First-principles data

Within r²SCAN, hexagonal NaSb3F10 in #173 is found to have a maximum TSM electromechanical coupling k² of 8.5 %, a maximum effective transverse piezoelectric coefficient e31,f of 0.14 C m⁻² and a highest piezoelectric harvester figure of merit of 0.31 GPa.
orthorhombic CuGaTeSe in #24 was studied in r2SCAN+rVV10 and r2SCAN, where its maximum TSM electromechanical coupling k² equals 0.1 %, its maximum effective transverse piezoelectric coefficient e31,f equals 0.08 C m⁻² and its highest piezoelectric harvester figure of merit equals 0.1 GPa.
Within r²SCAN, tetragonal Zr3Ni4Bi2Sb2 in #121 is found to have a maximum TSM electromechanical coupling k² of 0.1 %, a maximum effective transverse piezoelectric coefficient e31,f of 0.12 C m⁻² and a highest piezoelectric harvester figure of merit of 0.07 GPa.
Within r2SCAN and HSE06, hexagonal Gd3CuGeS7 in #173 is found to have a maximum TSM electromechanical coupling k² of 21.0 %, a maximum effective transverse piezoelectric coefficient e31,f of 1.57 C m⁻² and a highest piezoelectric harvester figure of merit of 12.9 GPa.
Within r²SCAN, tetragonal AgPN2 in #122 is found to have a maximum TSM electromechanical coupling k² of 0.5 %, a maximum effective transverse piezoelectric coefficient e31,f of 0.24 C m⁻² and a highest piezoelectric harvester figure of merit of 0.58 GPa.
Within r²SCAN, monoclinic Bi6ZnO8(SO4)2 in #5 is found to have a maximum TSM electromechanical coupling k² of 4.7 %, a maximum effective transverse piezoelectric coefficient e31,f of 0.38 C m⁻² and a highest piezoelectric harvester figure of merit of 0.67 GPa.
Within r2SCAN+U and HSE06, NdFe3(BO3)4 in R32 is found to have a maximum TSM electromechanical coupling k² of 13.1 %, a maximum effective transverse piezoelectric coefficient e31,f of 1.76 C m⁻² and a highest piezoelectric harvester figure of merit of 25.4 GPa.
Within r2SCAN+rVV10 and r2SCAN, rhombohedral Ga4AlSb5 in #160 is found to have a maximum TSM electromechanical coupling k² of 0.6 %, a maximum effective transverse piezoelectric coefficient e31,f of 0.19 C m⁻² and a highest piezoelectric harvester figure of merit of 0.3 GPa.
Within r2SCAN+U and HSE06, monoclinic MgMn2Ge4O12 in #5 is found to have a maximum TSM electromechanical coupling k² of 2.1 %, a maximum effective transverse piezoelectric coefficient e31,f of 0.51 C m⁻² and a highest piezoelectric harvester figure of merit of 2.6 GPa.
tetragonal ZnAl2Te4 in #82 was studied in r2SCAN+rVV10 and r2SCAN, where its maximum TSM electromechanical coupling k² equals 0.2 %, its maximum effective transverse piezoelectric coefficient e31,f equals 0.08 C m⁻² and its highest piezoelectric harvester figure of merit equals 0.1 GPa.
Within r²SCAN, monoclinic HfSnSi2O7 in #5 is found to have a maximum TSM electromechanical coupling k² of 19.6 %, a maximum effective transverse piezoelectric coefficient e31,f of 3.43 C m⁻² and a highest piezoelectric harvester figure of merit of 20.0 GPa.
tetragonal LaZn2PN4 in #121 was studied in r²SCAN, where its maximum TSM electromechanical coupling k² equals 1.4 %, its maximum effective transverse piezoelectric coefficient e31,f equals 0.67 C m⁻² and its highest piezoelectric harvester figure of merit equals 2.8 GPa.